Calculated properties

ordered ZrS1.5Se0.5 in Pmn21, isolated sheet, 2-layer by HSE06+D3 => calculated bandgap energy 1.54 eV
HfNi8 in I4/mmm by DFT-r2SCAN => calculated bandgap energy 0.00 eV
SrCo2Ga2 (100) in P4/nmm, thickness t = 4.2 Å by HISS (remark: doubtful) => workfunction 2.69 eV
FePt3Cu2 (010) in Cmmm, thickness t = 17.5 Å by EAM (force field) => surface formation energy 2.62 J/m2
α-TeVO4 (001) in P21/c, thickness t = 6.0 Å by r2SCAN+rVV10 => ionization potential 5.19 eV
tantalum disilicide (TaSi2) in I4/mmm by DFT-PBEsol => DOS near E_F (about ±0.4 eV) 0.280 states/eV per atom
W3Si4 in I4/mmm by r2SCAN+SOC => heat of formation -0.25 eV per atom
ordered K0.4Li0.6I in C2/m, Na_Li defect (4-fold site), 1 out of 9 by DFT-r2SCAN => calculated largest gap near E_F 4.554 eV, calculated ε(lowest unoccupied) − ε(highest occupied) 4.554 eV
BaPb2Ti3O9 in Pm, Ba_Pb[0] defect (site 1 of 2), 30 atoms per supercell by r2SCAN-L => calculated largest gap near E_F 2.174 eV, calculated ε(lowest unoccupied) − ε(highest occupied) 2.174 eV
BaYPt2 in P4/mmm by DFT-r2SCAN => heat of formation -1.07 eV per atom
DyCuSn in P63mc by DFT-r2SCAN => net magnetic moment μ 1.58 μB/atom
HfFe4Pd in F-43m, Vac_Hf[0] defect, relative to the pure elements, supercell of 24 atoms by DFT-r2SCAN => defect formation enthalpy ΔH_f 4.08 eV
Mg2PbF6 (10-11) in P-31m, thickness t = 10.3 Å by DFT-r2SCAN => ⟨d_NN⟩ 1.996 Å, slab thickness between the outermost nuclei 9.044 Å, minimum interatomic distance 1.902 Å
sodium metagallate (NaGaO2), film, in (010) orientation,, ~7 Å thick, outermost Na replaced by Ag by DFT-HSE06 => calculated bandgap energy 2.54 eV
barium triselenide (BaSe3) in Cmcm by DFT-r2SCAN => heat of formation -1.18 eV per atom
TiRuAl5 in P4/mmm, Nb substituting for Ti, 1 in 4 by MACE-MPA-0 (machine-learned potential) => energy of substitution 0.23 eV
ordered Sn0.5Ge0.5Se0.125S0.375Te0.5 in Cm by r2SCAN+rVV10 => electron effective mass 0.29 m_0
CaPt4Al6 in P-6m2, Ge_Al defect (5-fold site), 1 out of 18 by optB88-vdW (remark: doubtful: it includes the strain energy of another functional's geometry) => energy of substitution 1.24 eV
Pd3Cu7 (100) in C2/m, thickness t = 12.9 Å by HISS => DOS near E_F (about ±0.2 eV) 0.214 states/eV per atom
YbPtSb (110) in F-43m, thickness t = 4.6 Å by DFT-r2SCAN => workfunction 3.29 eV
SrAlVO5 in C2/c, Va_O[0] defect (3-fold site), 32 atoms per supercell by DFT-PBEsol => total magnetization of the cell 2 μ_B, highest spin magnetic moment among all atomic sites 0.664 μ_B
KNaPdAs2 in Cmcm by DFT-r2SCAN => heat of formation -0.62 eV per atom
Ni4CuIn in F-43m, N_i[0] defect, relative to the pure elements, supercell of 24 atoms by BLYP (remark: not the ground state; doubtful: it includes the strain energy of another functional's geometry) => defect formation enthalpy ΔH_f 1.59 eV
SrSeO3 in Pnma, (100) surface, 12.5 Å film by DFT-HSE06 => ⟨d_NN⟩ 1.876 Å, slab thickness between the outermost nuclei 10.86 Å, minimum interatomic distance 1.671 Å
Sc2Pt5Zn (100) in Pbam, thickness t = 11.1 Å by WC => DOS near E_F (about ±0.2 eV) 0.329 states/eV per atom
FeCo2Pt5Ni2 in P4/mmm by EAM (force field) => G_H 60.40 GPa, Young's modulus (Voigt–Reuss–Hill average) 166.1 GPa, elastic stiffness coefficient c11 322.2 GPa, elastic stiffness coefficient c12 157.2 GPa, elastic stiffness coefficient c13 201.0 GPa, elastic stiffness coefficient c33 241.0 GPa
BaRh2Si2 (010) in P21/c, thickness t = 13.3 Å by BEEF-vdW => workfunction 3.68 eV
Ra2TeH2 in I4/mmm by PET-MAD-S 1.6 (machine-learned potential) => mean atomic volume 30.8 Å³/atom
Mo2Sb3 (100) in C2/m, thickness t = 5.9 Å by DFT-PBEsol => workfunction 4.90 eV
Rb2TaSBr5 in I4mm by DD-r2SCANH => calculated bandgap energy 3.81 eV
Hf3Rh2NiGa2Al in Cm, N_i[0] defect, relative to the pure elements, supercell of 27 atoms by r2SCAN+SOC (remark: doubtful: it includes the strain energy of another functional's geometry) => defect formation enthalpy ΔH_f -0.88 eV
Y3PtIn3Sn2 (10-10) in P-62m, thickness t = 19.5 Å by DFT-HSE06 (remark: doubtful: it includes the strain energy of another functional's geometry) => surface formation energy 0.66 J/m2